DFT results

RPBE gives the (001) surface plane of AlTa2B2 in Pmmn (slab: large) a DFT-RPBE CO adsorption energy of -0.80 eV.
r2SCAN+rVV10 predicts that AlMgTe2I in I-42d has a magnetization M of 0.0 μB/atom.
r2SCAN+D4 predicts that GeSe2 in P21/c has a volume per atom of 28 Å^3/atom.
r2SCAN+U gives α-V2O5 in Pmmn a ρ of 3.38 g/cm³. When it is measured, the density is 3.35 g/cm³ (298 K).
r²SCAN predicts that Sr2YCu3O6 in P4/mmm has a highest magnetic moment on any atom of 0.50 Bohr magnetons, a magnetisation μ0M of 0.00 T and a magnetic energy difference ΔE = E_other − EFM (lowest-energy other order) of -65 meV per magnetic atom.
r²SCAN gives Ga2GeS in P-4m2 a hydrogenic donor binding energy of 7.7 meV, a hydrogenic donor radius of 59.0 Å and an effective static dielectric constant seen by a point charge of 15.8.
RPBE predicts that the (001) surface plane of zirconium diantimonide in P4/nmm has a DFT-RPBE CO adsorption energy of -0.55 eV.
r²SCAN predicts that NpTl2O4 in I4/mmm has a magnetization M of 0.0 μB/atom.
r2SCAN+rVV10 predicts that GaBeZnCuS4 in P222_1 has a formation energy per atom of -0.9 eV per atom.
r²SCAN predicts that the (001) surface plane of NiFeB in C2 (remark: on the second side of (001), with the saddle 0.02 eV below the gas) has a dissociative adsorption barrier of gas-phase H2O (r2SCAN) of 0.00 eV.
r²SCAN gives ordered Sc0.8In0.2N in I4/m a formation energy per atom of -1.7 eV per atom.
r²SCAN gives calcium hafnate in R-3 a formation energy per atom of -3.6 eV per atom. Measurements on CaHfO3 (Pnma) find a formation enthalpy of -425.1 kcal/mol (298 K).
r2SCAN+U gives VCuO4 in C2/c an elastic shear modulus of 35 GPa and an E-modulus of 82 GPa.
r²SCAN predicts that NbHf6GdO16 in P1 (remark: the magnetic order is undecided) has a highest magnetic moment on any atom of 6.83 Bohr magnetons, a magnetisation μ0M of 0.29 T and a magnetic energy difference ΔE = E_other − EFM (lowest-energy other order) of 0.0 meV per magnetic atom.
r²SCAN gives the (012) surface plane of PtNi3Si4 in P2_1/m (remark: on (012), C next to Si, H to Ni and Pt) a r2SCAN energy of CH4 fragments coadsorbed on neighboring sites of -0.51 eV.
r²SCAN predicts that Nd8O9Se3 in P2_1/m (remark: 4f moments left out) has a magnetization M of 0.0 μB/atom.
r²SCAN predicts that Ag2Y5 in C2/c has a ρ of 5.44 g/cm³, a formation energy ΔEcp relative to the most competing phases of 45 meV/atom, a cohesive energy of 3.92 eV per atom and a DOS at EF of 0.80 per eV per atom.
r²SCAN predicts that the (130) surface of FeCo2B3 in Pnma has a work function Φ of 4.9 eV.
r²SCAN predicts that a neutral missing Ir atom in Al18Ir19Si24 in I4/mmm (Ir-rich) has an energy of formation of 0.4 eV.
r²SCAN gives Co3Fe2Mn in P4/mmm a formation energy per atom of -0.2 eV per atom.
rev-vdW-DF2 predicts that gallium(III) sulfide in P-31m has a ρ of 3.72 g/cm³ and a formation energy ΔEcp relative to the most competing phases of 46 meV/atom. In the lab, Ga2S3 (α) shows a density of 3.65 g/cm³.
r2SCAN+rVV10 predicts that Zn11Mg3O14 in P3 has a magnetization M of 0.0 μB/atom.
r2SCAN+U gives a neutral missing W atom in Ti3V2WP6O24 in R3 a net moment change per monovacancy (ΔM_vac) of -4 Bohr magnetons.
RPBE predicts that the (111) surface plane of AlRh2Nd2 in Fdd2 (remark: on the Nd side of (111), next to Al, Nd and Rh) has a RPBE dissociative adsorption energy of N2 (adjacent fragments) of -0.45 eV.